- hexagonal V64AlSi31C32 in P-6m2, #187: DFT-r2SCAN V/N 11.2 Å³/atom
- CaFeO(AsO4) in P212121, (010) surface: r2SCAN+U ionization potential 7.40 eV
- Sc5Sn3 in P63/mcm, (10-12) surface: DFT-r2SCAN work function 3.85 eV
- orthorhombic ordered HfGe0.5Si1.5 in C2221, #20: DFT-r2SCAN G-modulus 106 GPa, Young's modulus 252 GPa
- rhombohedral Pd3Se8 (palladium selenide) in R-3, #148, (10-11) surface plane: RPBE RPBE-calculated oxygen adsorption energy ΔE_O* 1.89 eV, E_ads of CO (RPBE) -0.03 eV, energy of adsorption of O minus that of CO using the Hammer–Hansen–Nørskov revised PBE (RPBE) functional 1.927 eV
- KCuTe3 in C2/c, no spin: DFT-HSE06 enthalpy of formation -0.42 eV atom⁻¹
- orthorhombic LuFe2BC in Cmcm, #63: DFT-r2SCAN V/N 11.3 Å³/atom
- orthorhombic ordered CuMg14In0.5Al0.5O16 in Cmmm, #65: r2SCANh enthalpy of formation -2.79 eV atom⁻¹
- monoclinic GaAlO3: r2SCAN+rVV10 density ρ 4.92 g cm⁻³, E_hull (compound itself excluded from the hull) 6 meV atom⁻¹, E_coh per atom 5.82 eV atom⁻¹
- orthorhombic Na3Au2Pb intermetallic in Fmm2, #42: DFT-r2SCAN V/N 24.2 Å³/atom
- monoclinic ordered CuGaTe1.5Se0.5 in C2, #5: r2SCAN+rVV10 enthalpy of formation -0.37 eV atom⁻¹
- monoclinic Y2Co intermetallic in C2/m, #12, (20-1) surface plane: DFT-r2SCAN r2SCAN-calculated energy of nondissociative adsorption of CH4 -0.07 eV